Computed values

Crystal; Case; Functional; Remark; ε(0/-1) − E_VBM of bixbyite In2O3 [eV]
near-interface hydrogen interstitial in a-Al2O3/bixbyite-In2O3(001); 0.6 Å deep in the amorphous Al2O3 measured from interface #2, number of bonds: 1 to O for charge +1 e, 2 to Al for charge -1 e; HISS; "one site in one model; a metastable level in HSE06; its depth differs with its charge; the same calculation in HSE06 missed its lab check"; 2.82